{"compound": "SrLaCuOsO₆", "space_group": "#1", "method": "r²SCAN+U", "average Bader volume of Sr [Å^3]": 15.6, "average Bader volume of La [Å^3]": 17.9, "average Bader volume of Cu [Å^3]": 8.7, "average Bader volume of Os [Å^3]": 10.4, "average Bader volume of O [Å^3]": 12.0}
{"compound": "YbCd₃O₄", "space_group": "#65", "method": "r2SCAN meta-GGA", "average Bader volume of Yb [Å^3]": 13.1, "average Bader volume of Cd [Å^3]": 14.7, "average Bader volume of O [Å^3]": 12.7}
{"compound": "BaCuAgSn₂", "space_group": "#119", "method": "r2SCAN meta-GGA", "average Bader volume of Ba [Å^3]": 27.6, "average Bader volume of Cu [Å^3]": 19.2, "average Bader volume of Ag [Å^3]": 23.4, "average Bader volume of Sn [Å^3]": 28.9}
{"compound": "MgMnAs₂O₇", "space_group": "#14", "method": "r²SCAN+U", "average Bader volume of Mg [Å^3]": 4.9, "average Bader volume of Mn [Å^3]": 10.8, "average Bader volume of As [Å^3]": 7.3, "average Bader volume of O [Å^3]": 14.9}
{"compound": "Mg₄Zn₃", "space_group": "#191", "method": "r2SCAN meta-GGA", "average Bader volume of Mg [Å^3]": 9.9, "average Bader volume of Zn [Å^3]": 24.2}
{"compound": "MnRh₃Zn₂", "space_group": "#65", "method": "r2SCAN meta-GGA", "average Bader volume of Mn [Å^3]": 10.0, "average Bader volume of Rh [Å^3]": 16.5, "average Bader volume of Zn [Å^3]": 10.6}
{"compound": "Pd₅CdAl₄", "space_group": "#123", "method": "r2SCAN meta-GGA", "average Bader volume of Pd [Å^3]": 21.1, "average Bader volume of Cd [Å^3]": 16.6, "average Bader volume of Al [Å^3]": 6.4}
{"compound": "Ca₃RhIn₃Ge₂", "space_group": "#189", "method": "r2SCAN meta-GGA", "average Bader volume of Ca [Å^3]": 14.2, "average Bader volume of Rh [Å^3]": 25.8, "average Bader volume of In [Å^3]": 24.5, "average Bader volume of Ge [Å^3]": 31.5}
{"compound": "CsPbScF₆", "space_group": "#149", "method": "r2SCAN meta-GGA", "average Bader volume of Cs [Å^3]": 38.7, "average Bader volume of Pb [Å^3]": 23.6, "average Bader volume of Sc [Å^3]": 8.2, "average Bader volume of F [Å^3]": 18.0}
{"compound": "KTcCl₃", "space_group": "#15", "method": "r²SCAN+rVV10", "average Bader volume of K [Å^3]": 21.1, "average Bader volume of Tc [Å^3]": 15.0, "average Bader volume of Cl [Å^3]": 28.9}
{"compound": "C₂₀H₂₆N₄O₆", "space_group": "#2", "method": "r²SCAN+rVV10", "average Bader volume of C [Å^3]": 9.5, "average Bader volume of H [Å^3]": 5.2, "average Bader volume of O [Å^3]": 17.1, "average Bader volume of N [Å^3]": 13.0}
{"compound": "Sr₂YOsO₆", "space_group": "#14", "method": "r2SCAN meta-GGA", "average Bader volume of Sr [Å^3]": 16.5, "average Bader volume of Y [Å^3]": 11.8, "average Bader volume of Os [Å^3]": 10.6, "average Bader volume of O [Å^3]": 13.7}
{"compound": "LaAg₄Sn", "space_group": "#216", "method": "r2SCAN meta-GGA", "average Bader volume of La [Å^3]": 22.3, "average Bader volume of Ag [Å^3]": 19.8, "average Bader volume of Sn [Å^3]": 27.9}
{"compound": "Pd3PtAs2", "space_group": "Cmc21", "method": "r2SCAN meta-GGA", "average Bader volume of Pd [Å^3]": 15.9, "average Bader volume of Pt [Å^3]": 18.2, "average Bader volume of As [Å^3]": 14.9}
{"compound": "LaTc₂Si₂B", "space_group": "#123", "method": "r2SCAN meta-GGA", "average Bader volume of La [Å^3]": 20.2, "average Bader volume of Tc [Å^3]": 16.5, "average Bader volume of Si [Å^3]": 17.2, "average Bader volume of B [Å^3]": 9.2}
{"compound": "Ag2PtI5", "space_group": "Cm", "method": "r²SCAN+rVV10", "average Bader volume of Ag [Å^3]": 20.4, "average Bader volume of Pt [Å^3]": 20.0, "average Bader volume of I [Å^3]": 38.0}